Formula	Space group	Case	Method	Remark	Calculated band gap [eV]	lab value
Ta2Ge	I4/mmm	-	HSE06	-	0.00	Ta2Ge (phase not stated): band gap = 0 eV (a metal, no gap)
Ga$_{2}$ScLa$_{2}$	Immm	-	PBEsol	-	0.00	-
K4Ba4As3P	P-43m	-	LDA	-	0.78	-
PbSrCs$_{2}$Cl$_{6}$	Fm$\bar{3}$m	-	HSE06	-	5.31	-
Zr$_{3}$As	Pm$\bar{3}$n	-	LDA	-	0.00	-
BaAuNaTeSe	P2	-2.4% uniaxial strain along [010]	r²SCAN	-	2.30	-
SnTiSr$_{2}$O$_{6}$	C2/m	-	HSE06	-	4.76	-
BeMg3SeTeS2	Cm, #8	uniaxial strain ε = -1.6% along [010]	DD-r2SCANH+SOC	-	4.04	-
TiMg$_{6}$O$_{8}$	Fm$\bar{3}$m	-	HSE06	-	5.46	-
Nb4C2SeSTe2	Cm, No. 8	(100) biaxial strain, ε = +0.5%	HSE06+D3(BJ)	-	0.00	-
RhNbGe	F$\bar{4}$3m	-	MS2	-	0.83	-
Mg$_{4}$SeTe$_{3}$	R3m	-1.6% biaxial strain in the (0001) plane	PBEsol+D3	-	2.00	-
ZnInF6	R-3	+1.8% shear strain between [0001] and [1-100]	HSE06	-	0.00	-
Zn$_{2}$SnBe$_{2}$Te$_{5}$	Imm2	-	HISS	-	1.16	-
YRh3Ga2	P6/mmm	-	HSE06	-	0.00	-
YNaSSe	R3m	-	GW (G0W0 from r2SCAN)	-	3.49	-
AlKH$_{2}$	Cmcm	-	HSE06	-	1.80	-
MoWSrBaO$_{8}$	I$\bar{4}$	-	DD-RSH-CAM+SOC	-	7.69	-
B$_{4}$PAsSb$_{2}$	Amm2	-0.75% biaxial strain in the (010) plane	B3LYP	-	1.92	-
Pd2P	Fm-3m	-	optB88-vdW	-	0.00	-
Ga$_{4}$InCuS$_{8}$	P$\bar{4}$2m	-	HSE06	-	2.00	-
Al$_{3}$ScInN$_{5}$	R3m	+1.2% uniaxial strain along [0001]	HSE12	-	3.04	-
Hg$_{3}$BeS$_{4}$	I$\bar{4}$2m	-0.5% biaxial strain in the (001) plane	HISS	-	1.86	-
RbLiMgSe2	I-4m2	-	GW (G0W0 from HSE06)	-	4.47	-
MnLiCsTe$_{2}$	I$\bar{4}$m2	-0.8% biaxial strain in the (001) plane	HSE06	not the ground state	2.23	-
SnAu$_{2}$Ag$_{3}$	C2	-	r²SCAN	-	0.00	-
Sn$_{2}$HfSe$_{4}$Te$_{2}$	C2/m	-	HSE06+D3(BJ)	doubtful: it relaxed to a cell whose proportions differ from the given one's by over 8%	0.00	-
dimagnesium silicide	Fm$\bar{3}$m	+2% biaxial strain in the (111) plane	sX-LDA	doubtful: the gap is so narrow that the bands may be crossed or inverted	0.12	unstrained Mg2Si (antifluorite, Fm-3m): band gap = 0.77 eV (0 K)
GaInS$_{2}$	R3m	-	SCAN+rVV10	-	1.42	-
Al$_{3}$GaInN$_{5}$	R3m	-	PBE0	-	2.97	-
PbAgBrCl$_{2}$	Pm	-	HSE06	-	3.58	-
Cd$_{2}$Ag$_{2}$Sr$_{3}$P$_{4}$	P$\bar{3}$m1	-	HSEsol	-	0.66	-